DFT results

At the r²SCAN level, double perovskite La2MgO6Ti shows a bulk modulus B_0 of 158 GPa.
At the r²SCAN level, Br6Cd2Zn [P-31m, no. 162] shows a bulk modulus B_0 of 14 GPa.
At the r²SCAN level, In2NZr4 [I41/amd, no. 141] shows a bulk modulus B_0 of 123 GPa.
According to r2SCAN+rVV10, Sr2NiTiO5 [P4/mmm] has a bulk modulus B_0 of 170 GPa.
According to GGA-PBEsol, B2Fe [Pmmn, no. 59] has a bulk modulus B_0 of 295 GPa.
According to r²SCAN, AuCaO6PtRh [P2/m, no. 10] has a bulk modulus B_0 of 193 GPa.
According to r2SCAN+U, BaCu2O4 [Fmmm, no. 69] has a bulk modulus B_0 of 68 GPa.
According to r2SCAN+rVV10, Al2S4Zn [Fd-3m, no. 227] has a bulk modulus B_0 of 97 GPa.
According to r²SCAN, Ca2Mg6SnP6 [R-3] has a bulk modulus B_0 of 61 GPa.
According to r2SCAN+rVV10, B3H2N3 [P21/m, no. 11] has a bulk modulus B_0 of 55 GPa.
According to r2SCAN+U, AlB2CoO6 [R-3, no. 148] has a bulk modulus B_0 of 233 GPa.
According to r²SCAN, F3Nb2O3 [C2/c, no. 15] has a bulk modulus B_0 of 146 GPa.
At the r²SCAN level, O5VY2 [Pnma, no. 62] shows a bulk modulus B_0 of 142 GPa.
At the r2SCAN+rVV10 level, ordered TlGa0.5Al0.5Te2 [I-42m, no. 121] shows a bulk modulus B_0 of 29 GPa.
At the GGA-PBEsol level, Ir2Ni2Pt [I4/mmm, no. 139] shows a bulk modulus B_0 of 299 GPa.
At the r²SCAN level, Se2Si [I-4, no. 82] shows a bulk modulus B_0 of 6 GPa.
At the r2SCAN+U level, Fe2MnO5 [C2/c, no. 15] shows a bulk modulus B_0 of 205 GPa.
At the r2SCAN+U level, AgCu4Na3O8 [Pmm2, no. 25] shows a bulk modulus B_0 of 61 GPa.
At the r2SCAN+rVV10 level, N5Y4Zr [I4/m, no. 87] shows a bulk modulus B_0 of 191 GPa.
At the r2SCAN+rVV10 level, ordered Cs0.5K0.5MgHF2 [Pmmm, no. 47] shows a bulk modulus B_0 of 61 GPa.
According to r²SCAN, BrO2SbSr [Cmcm, no. 63] has a bulk modulus B_0 of 47 GPa.
At the r²SCAN level, LaZn10Al2 [Fmmm] shows a bulk modulus B_0 of 87 GPa.
At the r2SCAN+U level, Cs3NiO4 [P-1, no. 2] shows a bulk modulus B_0 of 21 GPa.
At the r2SCAN+U+rVV10 level, CoKO2 [P21/c, no. 14] shows a bulk modulus B_0 of 43 GPa.